DFT results

reaction IrCp(CO)2* → Ir(CO)2* + (Cp)* on Ir(111) precovered with 3.7 NH per nm², A = 1.61 nm²; rev-vdW-DF2 (remark: the layer has a lower arrangement that the search missed; the search may have missed a lower arrangement of the layer); transition-state Ir–C bond length for the bond being broken 2.66 Å; imaginary frequency of the transition state (magnitude, rigid slab) 203 cm-1; transition-state net Bader charge of the adsorbate -0.24 e; ZPE difference between transition state and initial state -0.05 eV